Simulation summary

1. Ba8In8O19 (No. 8): r2SCAN meta-GGA single-crystal elastic constant C46 -1.8 GPa